Calculated properties

1. CoSi (space group P21/c), Ir substituting for Co, 1 in 16: r2SCAN+rVV10 (remark: doubtful: it includes the strain energy of another functional's geometry) substitutional energy 0.0 eV
2. V3Ga2C (space group P4132), Si substituting for Ga, 1 in 8: SevenNet-0+D3(BJ) (machine-learned potential) substitutional energy -0.5 eV
3. Sr2AlO3H (space group I4mm), Cd substituting for Al, 1 in 9: GGA-PBEsol substitutional energy 7.1 eV
4. BiSc₄Te₃ (space group I4/mmm), Pb incorporated on the Bi sublattice (PbBi), 1 of 4 replaced: PET-OMat-S (machine-learned potential) substitutional energy 0.3 eV
5. B2 AlCo (space group Pm3̄m), Ge incorporated on the Co sublattice (GeCo), 1 of 16 replaced: r²SCAN substitutional energy 2.5 eV
6. L12 Ir₃V, Fe incorporated on the vanadium sublattice (Fe_{V}), 1 of 8 replaced: GGA-PBEsol substitutional energy 1.7 eV
7. GaAgO₂ (space group Pna2₁), Ge incorporated on the Ga sublattice (GeGa), 1 of 8 replaced: AM05 (remark: doubtful: it includes the strain energy of another functional's geometry) substitutional energy 0.8 eV
8. Hg3ZnTe4 (space group I-42m), Cd substituting for Hg (site 1 of 2), 1 in 12: r²SCAN substitutional energy -0.7 eV
9. YCuSi (space group P63/mmc), Al substituting for Si, 1 in 8: r²SCAN substitutional energy 1.1 eV
10. RbBrCl2 (space group R-3m), Te substituting for Br, 1 in 12: SevenNet-0 (machine-learned potential) substitutional energy 0.4 eV
11. Mo3Ru (space group Pm-3n), Cu substituting for Ru, 1 in 8: PET-MAD-S 1.6 (machine-learned potential) substitutional energy 0.8 eV
12. In₃NiRh₂Y₃ (space group P31m), Lu incorporated on the Y sublattice (LuY), 1 of 9 replaced: PET-OMAD-S (machine-learned potential) substitutional energy 0.2 eV
13. W₃NbS₃Se₅ (space group Pm), N incorporated on the S sublattice (NS) (site 2 of 3), 1 of 6 replaced: rVV10 substitutional energy 1.6 eV
14. ordered In₀.₅Ga₀.₅P (space group P4̄m2), Sn incorporated on the Ga sublattice (SnGa) (site 3 of 3), 1 of 8 replaced: r²SCAN substitutional energy 1.8 eV
15. Sn₃GaRh₄La₂ (space group C222), As incorporated on the Sn sublattice (AsSn) (4-fold site), 1 of 9 replaced: optB88-vdW (remark: doubtful: it includes the strain energy of another functional's geometry) substitutional energy -1.1 eV
16. RbLiZnO2 (space group C2/m), In substituting for Zn, 1 in 6: PET-OMat-S (machine-learned potential) substitutional energy 1.2 eV
17. InTlBr₃ (space group R3), Al incorporated on the Tl sublattice (AlTl) (site 1 of 2), 1 of 6 replaced: HSE substitutional energy 1.7 eV
18. Al₆Cu₃Ni₂Pt (space group P4mm), Pd incorporated on the Ni sublattice (PdNi) (site 1 of 2), 1 of 8 replaced: MACE-MPA-0 (machine-learned potential) substitutional energy -0.3 eV
19. orthorhombic SiS₂ (space group Ibam), W incorporated on the Si sublattice (WSi), 1 of 16 replaced: r²SCAN (remark: doubtful: it includes the strain energy of another functional's geometry) substitutional energy 2.7 eV
20. ordered InP₀.₁₂₅As₀.₃₇₅Sb₀.₅ (space group Pmm2), Sn incorporated on the In sublattice (SnIn) (site 8 of 8), 1 of 16 replaced: LDA (remark: doubtful: it includes the strain energy of another functional's geometry) substitutional energy 0.6 eV
21. pyrite-type SnO2 (space group Pa-3), Y substituting for Sn, 1 in 8: GGA-PBEsol substitutional energy -3.1 eV
22. Al₂ZnO₄ spinel (space group Fd3̄m), Se incorporated on the O sublattice (SeO), 1 of 16 replaced: r2SCAN+D4 substitutional energy 6.6 eV
23. CoMnVSi (space group F4̄3m), Ti incorporated on the vanadium sublattice (Ti_{V}), 1 of 8 replaced: r²SCAN (remark: doubtful) substitutional energy -0.5 eV
24. NpOI (space group P4/nmm), Te incorporated on the I sublattice (TeI), 1 of 8 replaced: HSE06+D3(BJ) (remark: doubtful: it includes the strain energy of another functional's geometry) substitutional energy -1.1 eV